First-principles data

With scalar-relativistic r2SCAN, we obtain for an isolated pair of neutral H and Te atoms (lowest electronic state found, relative to the separate atoms) (remark: not checked against measurements) an interaction energy ΔE_int at 1.2 Å of 0.826 eV, an interaction energy ΔE_int at 1.3 Å of -1.029 eV and an interaction energy ΔE_int at 1.4 Å of -2.117 eV.
With scalar-relativistic Hartree-Fock, we obtain for a pair of neutral I and Au atoms in vacuum (lowest electronic state found, relative to the separate atoms) (remark: not checked against measurements) an interaction energy ΔE_int at 0.4 Å of 8917.4 eV, an interaction energy ΔE_int at 0.45 Å of 6237.1 eV, an interaction energy ΔE_int at 0.5 Å of 4522.6 eV, an interaction energy ΔE_int at 0.6 Å of 2545.6 eV, an interaction energy ΔE_int at 0.7 Å of 1480.7 eV and an interaction energy ΔE_int at 0.8 Å of 891.3 eV.
Calculations on an isolated pair of neutral C and Ti atoms (lowest electronic state found, relative to the separate atoms) with scalar-relativistic PBE0 (remark: not checked against measurements) yield an interaction energy ΔE_int at 1.4 Å of -2.838 eV.
Calculations on a pair of neutral Y and Nb atoms in vacuum (lowest electronic state found, relative to the separate atoms) with scalar-relativistic Hartree-Fock (remark: not checked against measurements; the basis may hold a barely bound electron too tightly) yield an interaction energy ΔE_int at 0.35 Å of 6602.8 eV.